compound, symmetry, theory, enthalpy of formation [eV atom⁻¹]
Al3PAs2, "I-4m2, #119", PBEsol, -0.48